Simulation summary

We ran r2SCAN on Fr2GeO3 (C2/m) and found that its formation energy is -1.82 eV/atom.

When Zn8(NH2)8ClF7 (P1) is calculated with r2SCAN, the formation energy is -0.99 eV/atom.